InGa3N2As2 (Cm, no. 8), (010) facet, 7.2-Å-thick slab by r2SCAN+D3(BJ) -> CBM depth below vacuum 4.4 eV